Computed values

B3LYP-D4/C-PCM with 12 explicit outer waters gives [Ni(HSO4)(H2O)5]+ (solvent: water) (octahedral, triplet, ligand bound by 1 sulfuryl O, protonated at sulfuryl O; ligand, in any protonation state: sulfate) a mean bond length from Ni to the ligand's sulfuryl O of 2.161 Å, an average Ni–OH₂ bond length of 2.094 Å, a number of hydrogen bonds donated to outer-sphere water molecules of 9 and a number of HOH···solute hydrogen bonds from the outer waters of 6.